Calculated properties

formula & space group & case & theory & remark & result & expt. \\
\hline
YScInN3 & P3m1 & Sn substituting for Sc, 1 in 4 & PBE+D2 & - & calculated largest spacing between adjacent energy levels near the Fermi level 0.693 eV; calculated HOMO-LUMO gap 0.000 eV & - \\
VMnP & #129 & (100) face, 6.9 Å film & PBE & doubtful & WF 4.32 eV & - \\
NbW2MoSe8 & P-6m2 & neutral Mo-on-W antisite, 36-atom cell, from the pure elements & r2SCAN & doubtful: it includes the strain energy of another functional's geometry & formation energy E$_f$ -0.47 eV & - \\
Co$_2$Ni$_2$Cu & - & (001) thin film, about 12 Å thick (on the ordered crystal's own axes), with Pt for the outermost Co & PBEsol & - & density of states N(E) averaged over approximately E$_F$ ± 0.2 eV 1.339 states/eV per atom; spin polarisation of the electronic states near the Fermi level -52.00 %; largest local magnetic moment (spin contribution) 1.693 Bohr magnetons & - \\
ordered MoS$_{0.25}$Se$_{1.75}$ & #156 & neutral molybdenum vacancy (VMo) (site 2 of 4), 36-atom cell, from the pure elements & r2SCAN+D3(BJ) & - & formation energy E$_f$ 5.74 eV & - \\
TiSi & Cmmm & (010) surface, 12.3 Å film & r2SCAN+rVV10 & - & density of states N(E) averaged over approximately E$_F$ ± 0.2 eV 0.640 states/eV per atom & - \\
ordered Mg$_{0.5}$Zn$_{0.5}$O & #166 & - & PBE0@PBE & - & calculated band gap E$_g$ 5.17 eV & Mg0.5Zn0.5O (alloy): band gap = 4.5 eV (film) \\
hcp Hf & P63/mmc & (0001) surface, 12.6 Å film & PBEsol & - & density of states N(E) averaged over approximately E$_F$ ± 0.2 eV 1.147 states/eV per atom & - \\